DFT results

A V(Ta)⁰ center in cubic TaRu₃B (No. 221) (pure-element reservoirs, 35-atom supercell) was studied in r2SCAN+rVV10, where its formation energy equals 4.9 eV.
A V(Ga)⁰ center (site 1 of 2) in tetragonal MgPt₁₂Ga₃ (No. 123) (pure-element reservoirs, 32-atom supercell) was studied in PBEsol, where its formation energy equals 2.9 eV.
Within MACE-MPA-0 (machine-learned potential), a neutral Al vacancy (next to 4 Al, 4 Pt and 4 Ti) in Ti2PtAl3 (Cmmm) (36-atom cell, from the pure elements) is found to have a formation energy of 1.9 eV.
Within r2SCAN+SOC, a V(Sc)⁰ center in tetragonal ScRu₂P₂ (No. 139) (pure-element reservoirs, 25-atom supercell) (remark: doubtful: it includes the strain energy of another functional's geometry) is found to have a formation energy of 3.1 eV.
A Pt(Si)⁰ center (site 3 of 3) in tetragonal Y₂Ir₃PtSi₄ (No. 115) (pure-element reservoirs, 30-atom supercell) was studied in r2SCAN+D3(BJ), where its formation energy equals 2.2 eV.
A P(As)⁰ center (site 2 of 3) in orthorhombic Nb₃As₂P (No. 44) (pure-element reservoirs, 36-atom supercell) was studied in HSE06 (remark: doubtful: it includes the strain energy of another functional's geometry), where its formation energy equals -0.5 eV.
Within SG4, a neutral Mo-on-V antisite in V3Mo4 (R-3) (28-atom cell, Mo-rich) (remark: doubtful: it includes the strain energy of another functional's geometry) is found to have a formation energy of -0.3 eV.
A V(Na)⁰ center in tetragonal Na₂BaSiSe₄ (No. 121) (pure-element reservoirs, 32-atom supercell) was studied in PET-OMat-S (machine-learned potential), where its formation energy equals 2.3 eV.
Within MACE-MPA-0 (machine-learned potential), a Si(Al)⁰ center in tetragonal LaAl₂Si₂ (No. 139) (pure-element reservoirs, 45-atom supercell) is found to have a formation energy of 0.5 eV.
Within rVV10, a neutral V vacancy in Hf2VS4Se2 (P-3m1) (36-atom cell, from the pure elements) is found to have a formation energy of 3.4 eV.
Within r2SCAN+SOC, a Pd(Zn)⁰ center in cubic ScPdAuZn (No. 216) (pure-element reservoirs, 32-atom supercell) is found to have a formation energy of -0.1 eV.
Within PET-OMat-S (machine-learned potential), a V(Pd)⁰ center in hexagonal SrPdTe (No. 194) (pure-element reservoirs, 24-atom supercell) is found to have a formation energy of 0.2 eV.
A neutral Sn interstitial in Pd3Sn2S2 (I213) (28-atom cell, from the pure elements) was studied in r2SCAN, where its formation energy equals 1.9 eV.
A Cᵢ⁰ center in trigonal Ag₅Pb₂O₆ (No. 162) (pure-element reservoirs, 26-atom supercell) was studied in MACE-MPA-0 (machine-learned potential), where its formation energy equals 0.8 eV.
Within r2SCAN, a V(Si)⁰ center (next to 2 Hf, 9 Si and 3 Ti) in orthorhombic Hf₂TiNbSi₈ (No. 21) (pure-element reservoirs, 36-atom supercell) is found to have a formation energy of 2.1 eV.
Within r2SCAN, a neutral W vacancy (site 1 of 2) in TaW3Mo4 (Pmmm) (32-atom cell, from the pure elements) is found to have a formation energy of 3.9 eV.
Within LDA, a V(Hf)⁰ center (6-fold site) in hexagonal Hf₄SiN₃ (No. 194) (pure-element reservoirs, 48-atom supercell) (remark: doubtful: it includes the strain energy of another functional's geometry) is found to have a formation energy of 3.1 eV.
Within AM05, a V(La)⁰ center in cubic BaLaAl₂O₆ (No. 225) (pure-element reservoirs, 40-atom supercell) (remark: doubtful: it includes the strain energy of another functional's geometry) is found to have a formation energy of 12.1 eV.
Within r2SCAN+rVV10, an As(Ni)⁰ center in orthorhombic Zr₃Ni₄Sb₂As₂ (No. 42) (pure-element reservoirs, 33-atom supercell) (remark: doubtful: it includes the strain energy of another functional's geometry) is found to have a formation energy of 1.8 eV.
Within LDA, a neutral Ca interstitial in BaCaN4 (C2) (24-atom cell, from the pure elements) (remark: doubtful: it includes the strain energy of another functional's geometry) is found to have a formation energy of 1.0 eV.
Within PET-OMat-S (machine-learned potential), a V(Zn)⁰ center (site 2 of 6) in monoclinic ordered Cd₀.₂₅Zn₀.₇₅O (No. 6) (pure-element reservoirs, 32-atom supercell) is found to have a formation energy of 5.1 eV.
A Cu(Pt)⁰ center in orthorhombic Pt₂NiCu₅ (No. 47) (pure-element reservoirs, 32-atom supercell) was studied in mBEEF (remark: doubtful: it includes the strain energy of another functional's geometry), where its formation energy equals 0.6 eV.
Within SevenNet-l3i5 (machine-learned potential), a V(Br)⁰ center in orthorhombic BaClBr (No. 62) (pure-element reservoirs, 24-atom supercell) is found to have a formation energy of 2.4 eV.
A V(Cu)⁰ center (next to 2 Ag, 8 Cu and 2 Ir) in tetragonal IrAgCu₆ (No. 123) (pure-element reservoirs, 32-atom supercell) was studied in r2SCAN, where its formation energy equals 1.2 eV.
A V(In)⁰ center (4-fold site) in monoclinic MgCdIn₄O₈ (No. 12) (pure-element reservoirs, 28-atom supercell) was studied in MACE-MPA-0 (machine-learned potential), where its formation energy equals 7.2 eV.
Within vdW-DF2, an Asᵢ⁰ center in monoclinic ordered AlP₀.₈₇₅As₀.₁₂₅ (No. 6) (pure-element reservoirs, 32-atom supercell) (remark: doubtful: it includes the strain energy of another functional's geometry) is found to have a formation energy of 5.5 eV.
Within r2SCAN, a Br(P)⁰ center in monoclinic Ca₄PAsBr₂ (No. 10) (pure-element reservoirs, 32-atom supercell) is found to have a formation energy of 1.0 eV.
Within r2SCAN+rVV10, a Bᵢ⁰ center in cubic Ni₇Al (No. 225) (32-atom cell, Al-rich growth conditions) (remark: doubtful: it includes the strain energy of another functional's geometry) is found to have a formation energy of 0.5 eV.
Within HSE06, a Cᵢ⁰ center in tetragonal Cu₃Sn (No. 139) (32-atom cell, Sn-rich growth conditions) (remark: doubtful: it includes the strain energy of another functional's geometry) is found to have a formation energy of 3.9 eV.
Within r2SCAN, a neutral P-on-As antisite in GaAl3P2As2 (Cmm2) (32-atom cell, from the pure elements) is found to have a formation energy of -0.2 eV.
A V(N)⁰ center (next to 2 Co) in orthorhombic Ca₂CoCuN₂ (No. 47) (pure-element reservoirs, 24-atom supercell) was studied in HSE06 (remark: doubtful: it includes the strain energy of another functional's geometry), where its formation energy equals 4.1 eV.
A Bᵢ⁰ center in trigonal La₂Pd₆B (No. 164) (pure-element reservoirs, 27-atom supercell) was studied in r2SCAN+SOC (remark: doubtful: it includes the strain energy of another functional's geometry), where its formation energy equals 1.2 eV.